Calculated properties

- IrSi (space group Pnma, no. 62), Ar_i diffusion, on the way Ar takes a site of Si and pushes that atom out, at the highest saddle for diffusion in three dimensions, Ar next to 5 Ir and 4 Si, host Si/Ir displaced off the lattice sites: r2SCAN shortest Ar-Ir interatomic distance 2.39 Å, shortest Ar-Si interatomic distance 2.65 Å, distance from Ar to the nearest ideal Si lattice site (vacant) 1.20 Å, shortest Ar–V_Ir distance 1.5 Å